Computed values

Co2NbSi2 [I4/mmm] by DFT-r2SCAN -> frequency of the lowest Γ-point optical mode (negative values denote imaginary frequencies) 149.8 cm-1
AlSiTa4 [I422] by DFT-PBEsol -> D(E) averaged from about 0.2 eV below to about 0.2 eV above E_F 0.616 states/eV per atom, isotropic shear modulus μ (Hill approximation) 120.7 GPa, VRH Young's modulus 303.6 GPa, second-order elastic constant C11 325.9 GPa, second-order elastic constant C12 171.1 GPa, second-order elastic constant C13 128.1 GPa
Al4Br4S2SeTe [P1] by DFT (LDA) (remark: doubtful) -> effective mass of electrons 0.47 m₀
B4Hf3Ti [Pmm2] by optB86b-vdW -> D(E) averaged from about 0.2 eV below to about 0.2 eV above E_F 0.593 states/eV per atom
Hg2Mg2SSe3 [Pm] by DFT-r2SCAN -> effective mass of electrons 0.14 m₀
As5BGa3In [R3m] by PET-OMat-S (machine-learned potential) (remark: without LO-TO splitting) -> highest-frequency Γ mode without LO–TO splitting 602 cm-1
NScTi [P3m1], lattice parameters set to ScZrN values by r2SCAN-L -> D(E) averaged from about 0.2 eV below to about 0.2 eV above E_F 0.875 states/eV per atom, mean Fermi speed 2.310 10⁵ m/s
K2NaS2SbSe2 [Fmm2] by DFT-r2SCAN -> reciprocal of the direction-averaged inverse hole effective mass 1.167 m₀, maximum zone-centre vibrational frequency of the computational cell 357.6 cm-1